Simulation summary

MoRu4Al3 (I4/mmm), (100) surface, 4.2 Å film
functional: MACE-MPA-0 (machine-learned potential)
specific surface energy: 2.32 J m⁻²

Mo<sub>3</sub>TiC<sub>2</sub>N<sub>2</sub> (P3m1), P<sub>C</sub> (next to 3 Mo and 3 Ti), substituted fraction x = 1/8
functional: PBEsol+DMFT
largest screened d-shell local moment in the paramagnetic phase: 0.213 μ_B
largest instantaneous d-shell moment m<sub>inst</sub>: 1.739 μ_B

ScIn2N3 (P3m1), (11-20) surface, 7.0 Å film
functional: TASK
electron affinity (EA): 2.70 eV

PtCo (R3m), Ni<sub>Co</sub> (site 3 of 4), doped with 25% nickel
functional: PBEsol+DMFT
largest screened d-shell local moment in the paramagnetic phase: 1.457 μ_B
largest instantaneous d-shell moment m<sub>inst</sub>: 1.834 μ_B